Calculated properties

Compound, System, Functional, Remark, ⁶⁷Zn quadrupolar coupling constant C_Q [MHz], net spin within the atom's Voronoi cell [electrons]
wurtzite ZnO, "N-N pair (N_O–N_O), charge +1, spin 1/2, about C1 symmetry, nucleus: Zn with 2 O at 1.98 to 2.00 Å, 1 N at 2.10 Å and 1 Zn at 2.57 Å, 2.81 Å from the atom with the most spin", DD-PBE0 on HSE06 geometries, this charge is never the stable one, 22.5, 0.034